baddeleyite-type NNbO, (010) plane strained biaxially by +1.5%, remaining dimensions unchanged by r2SCAN meta-GGA -> lowest optical phonon at the zone centre (negative if imaginary) 153.0 cm⁻¹, mean electronic relative permittivity 9.320, long-wavelength refractive index (mean over directions) 3.053
hexagonal Co₂In₃Ti₃ (P6̄2m, hexagonal) by MACE-MPA-0 (machine-learned potential) -> lowest optical phonon at the zone centre (negative if imaginary) 82.74 cm⁻¹
perovskite GdO₃Sc, uniaxial [001] strain of -2% by rigid-ion Morse (force field) -> lowest optical phonon at the zone centre (negative if imaginary) 69.77 cm⁻¹
Te4Bi3AsSe2 (Cm) by r²SCAN+D3(BJ) -> lowest optical phonon at the zone centre (negative if imaginary) 31.78 cm⁻¹
trigonal BiGaInP (P3m1, trigonal) by PET-OMAD-S (machine-learned potential) -> lowest optical phonon at the zone centre (negative if imaginary) 32.06 cm⁻¹
cubic Al₄ScTa (F4̄3m, cubic) by r2SCAN meta-GGA -> lowest optical phonon at the zone centre (negative if imaginary) 139.1 cm⁻¹
rhombohedral CdGaSbTe (R3m, rhombohedral), +0.75% equibiaxial strain in (0001) by r2SCAN meta-GGA -> lowest optical phonon at the zone centre (negative if imaginary) 35.89 cm⁻¹
Sc2Ni2Sn (Immm) by r2SCAN meta-GGA -> lowest optical phonon at the zone centre (negative if imaginary) 92.66 cm⁻¹
monoclinic CdSe₃TeZn₃ (Cm, monoclinic), uniaxial [001] strain of -1.5% by MACE-MPA-0 (machine-learned potential) -> lowest optical phonon at the zone centre (negative if imaginary) 29.69 cm⁻¹
tetragonal PtY₂Zn (P4/mmm, tetragonal) by HSE06 hybrid DFT -> lowest optical phonon at the zone centre (negative if imaginary) 85.71 cm⁻¹
Ba3MoO6 (C2/m) by r²SCAN+D3(BJ) -> lowest optical phonon at the zone centre (negative if imaginary) 70.09 cm⁻¹, mean electronic relative permittivity 4.487, long-wavelength refractive index (mean over directions) 2.118
Hf6NiGe2 (P-62m), -1% uniaxial strain along [0001] by PET-OMAD-S (machine-learned potential) -> lowest optical phonon at the zone centre (negative if imaginary) 93.37 cm⁻¹
rhombohedral S₂SeZn₃ (R3m, rhombohedral) by DFT (PBEsol) -> lowest optical phonon at the zone centre (negative if imaginary) 54.13 cm⁻¹, mean electronic relative permittivity 6.460, long-wavelength refractive index (mean over directions) 2.542, birefringence (extraordinary less ordinary index) 0.009
trigonal PtSe₂Te₂Zr (P3m1, trigonal) by HSE06+D3(BJ) -> lowest optical phonon at the zone centre (negative if imaginary) 40.33 cm⁻¹
tetragonal Au₄Pt (I4/m, tetragonal), +1.5% equibiaxial strain in (100) by PET-OMAD-S (machine-learned potential) -> lowest optical phonon at the zone centre (negative if imaginary) 81.86 cm⁻¹
monoclinic Cu₂Ga₂Se₃Te (C2, monoclinic), [100], [010] shear strain component = +3.6% by DFT (PBEsol) -> lowest optical phonon at the zone centre (negative if imaginary) 59.76 cm⁻¹
cubic AsCu₃S₄ (P4̄3m, cubic), +1.6% equibiaxial strain in (001) by HSE06 hybrid DFT -> lowest optical phonon at the zone centre (negative if imaginary) 65.38 cm⁻¹
Ca2Zn2Al (Immm) by PET-MAD-S 1.6 (machine-learned potential) -> lowest optical phonon at the zone centre (negative if imaginary) 102.4 cm⁻¹
1T-S₂Ti, [11̄00], [112̄0] shear strain component = +3.6% by r²SCAN+D3(BJ) -> lowest optical phonon at the zone centre (negative if imaginary) 135.1 cm⁻¹
MgCdPd3Si (R3m) by MACE-MPA-0 (machine-learned potential) -> lowest optical phonon at the zone centre (negative if imaginary) -37.84 cm⁻¹
orthorhombic ordered AlAs₀.₂₅P₀.₇₅ (Amm2, orthorhombic) by DFT (PBEsol) -> lowest optical phonon at the zone centre (negative if imaginary) 81.54 cm⁻¹, mean electronic relative permittivity 8.633, long-wavelength refractive index (mean over directions) 2.938
TiSi2-type Ge₂Ti, -1% equibiaxial strain in (001) by HSE03 -> lowest optical phonon at the zone centre (negative if imaginary) 99.17 cm⁻¹
tetragonal Al₇Ba₂Zn (P4̄m2, tetragonal) by DFT (PBEsol) -> lowest optical phonon at the zone centre (negative if imaginary) 57.09 cm⁻¹, resistivity from phonons at 300 K (in the basal plane) 20.06 μΩ cm, resistivity from phonons at 300 K (along c) 79.41 μΩ cm, electron-phonon coupling constant λ 0.304, electrons' mean free path at 300 K 10.17 nm
ZrNb2AlC2 (P63/mmc) by PET-OMAD-S (machine-learned potential) -> lowest optical phonon at the zone centre (negative if imaginary) 63.05 cm⁻¹
triclinic Br₃CdCl₃RbSb (P1, triclinic) by DFT (PBEsol) -> lowest optical phonon at the zone centre (negative if imaginary) 24.62 cm⁻¹, mean electronic relative permittivity 3.476, long-wavelength refractive index (mean over directions) 1.864
Ti2GeO (R3m) by HSE06 hybrid DFT -> lowest optical phonon at the zone centre (negative if imaginary) 99.48 cm⁻¹
tetragonal BeHg₃S₄ (I4̄2m, tetragonal), (001) plane strained biaxially by +1%, remaining dimensions unchanged by HSE06 hybrid DFT -> lowest optical phonon at the zone centre (negative if imaginary) 35.20 cm⁻¹
trigonal Cd₇MgSSe₇ (P3m1, trigonal) by PET-OMAD-S+D3(BJ) (machine-learned potential) -> lowest optical phonon at the zone centre (negative if imaginary) 15.04 cm⁻¹
tetragonal ordered GeS₀.₄Se₀.₆ (I4/mmm, tetragonal) by AM05 -> lowest optical phonon at the zone centre (negative if imaginary) -102.3 cm⁻¹
Pt2CuZn (I4/mmm) by DFT (PBEsol) -> lowest optical phonon at the zone centre (negative if imaginary) 99.76 cm⁻¹, resistivity from phonons at 300 K (in the basal plane) 4.178 μΩ cm, resistivity from phonons at 300 K (along c) 3.272 μΩ cm, electron-phonon coupling constant λ 0.168, electrons' mean free path at 300 K 24.79 nm
LiCd2GaTe4 (I-42m), at 3 GPa by r2SCAN meta-GGA -> lowest optical phonon at the zone centre (negative if imaginary) 36.11 cm⁻¹, mean electronic relative permittivity 7.047, long-wavelength refractive index (mean over directions) 2.655
cubic Ca₄Ga₆O₁₃ (I4̄3m, cubic) by HSE06 hybrid DFT -> lowest optical phonon at the zone centre (negative if imaginary) 63.12 cm⁻¹